Simulation summary

PBEsol+DMFT run on Ni3NbSe4 (space group P-43m, No. 215) finished: maximum dynamically screened moment of a d shell in the paramagnetic state = 0.380 μ_B, maximum equal-time d-shell moment = 1.662 μ_B
GGA-PBEsol run on MgYAu2 (space group P63/mmc), Ag substituting for Mg, 1 in 8 finished: energy of substitution = 0.72 eV
vdW-DF-C09 run on CuPt2Co (space group I4/mmm, No. 139) finished: calculated VBM–CBM gap = 0.00 eV
GGA-PBEsol run on ScMg4Se5 (space group I4/mmm, No. 139), Ca incorporated on the Mg sublattice (site 2 of 2), 1 in 20 finished: energy of substitution = -1.51 eV
r2SCAN+D3(BJ) run on Ra2GeO4 (space group I4/mmm), (001) surface, 6.7 Å film finished: valence band maximum below the vacuum level = 2.82 eV
SevenNet-0+D3(BJ) (machine-learned potential) run on SnHfS4 (space group P21/m, No. 11) finished: volume per atom = 21.8 Å3/atom
r²SCAN run on In3Sc9O2 (space group P-3m1, No. 164), Br incorporated on the O sublattice, 1 in 4 finished: a = 6.414 Å, cell parameter along the c axis = 7.936 Å, average bond length at the dopant site (6 nearest neighbors) = 2.516 Å, relative change in volume per atom = 5.619 %
HSE run on Ru3NbTaTi (space group P4mm, No. 99), Zr incorporated on the Ta sublattice, 1 in 4 finished: electronic DOS in a window of about ±0.4 eV centered on the Fermi energy = 0.518 states/eV per atom
PET-OMat-S (machine-learned potential) run on Al4Ir5Hf (space group P4/mmm, No. 123) finished: K0 = 224 GPa
r²SCAN run on GaNiPtRh (space group F-43m, No. 216), (110) surface plane, 6.3 Å film (remark: doubtful: it includes the strain energy of another functional's geometry) finished: surface energy = 1.62 J m⁻²
rev-vdW-DF2 run on InZnLa2 (space group P4/mmm, No. 123), (110) surface plane, 10.6 Å film (remark: doubtful: the cells may differ in a second way, such as a distortion that only some of them made, so their differences needn't come from the stated change) finished: electron work function = 3.11 eV
r²SCAN run on Nb2Zr2C3 (space group C2/m, No. 12) finished: formation energy = -0.90 eV per atom
BEEF-vdW run on Cu2Ag5Co7 (space group P3m1, No. 156) finished: electronic DOS in a window of about ±0.4 eV centered on the Fermi energy = 0.736 states/eV per atom, spin polarization near the Fermi level = -60.35 %, largest local spin magnetic moment μ_spin = 1.758 μ_B
r2SCANh run on AlGa6P3As4 (space group Imm2, No. 44), neutral As-on-P antisite defect (site 3 of 3), 28-atom cell finished: calculated max. energy gap near EF = 2.081 eV, calculated gap between the highest occupied and lowest unoccupied levels = 2.081 eV
r²SCAN run on ZrNb3V8 (space group P3m1) finished: electronic DOS in a window of about ±0.4 eV centered on the Fermi energy = 1.181 states/eV per atom
HSE run on Ga3Pd2Ca3Ge (space group P-62m, No. 189), (10-10) surface plane, 12.6 Å film finished: electron work function = 2.77 eV
HSE run on GaBP2 (space group Pmc21) finished: calculated max. energy gap near EF = 0.939 eV, calculated gap between the highest occupied and lowest unoccupied levels = 0.939 eV
GGA-PBEsol run on Sr5BaN3H3 (space group P31m, No. 157) finished: K0 = 40 GPa
r²SCAN run on Ga2In3Mg4 (space group C2/m, No. 12), (001) surface plane, 8.9 Å film (remark: doubtful) finished: electronic DOS in a window of about ±0.2 eV centered on the Fermi energy = 0.494 states/eV per atom
PBE0 run on Cr2CaSe4 (space group P2/m, No. 10), Ti incorporated on the Cr sublattice (site 2 of 2), 1 in 8 finished: calculated max. energy gap near EF = 1.747 eV, calculated gap between the highest occupied and lowest unoccupied levels = 1.747 eV, net spin magnetisation per cell = 22 μ_B, largest local spin magnetic moment μ_spin = 3.168 μ_B
PET-OMat-S+D3(BJ) (machine-learned potential) run on Pt4TiZrHf2S16 (space group C2/m, No. 12) finished: volume per atom = 19.5 Å3/atom
r²SCAN run on ZrMgN2 (space group R-3m, No. 166) finished: a = 3.212 Å, cell parameter along the c axis = 15.37 Å, theoretical density = 5.207 g cm⁻³, avg. NN distance rNN = 2.238 Å, Zr–neighbour distance averaged over the 6 closest atoms = 2.222 Å
AM05 run on MgCdIn4O8 (space group R3m), neutral In interstitial, 28-atom cell, from the pure elements (remark: doubtful: it includes the strain energy of another functional's geometry) finished: E_form = 3.97 eV
rVV10 run on TiHfSe3Te (space group Pm, No. 6), neutral Se vacancy (site 2 of 3), 24-atom cell, from the pure elements finished: E_form = 2.57 eV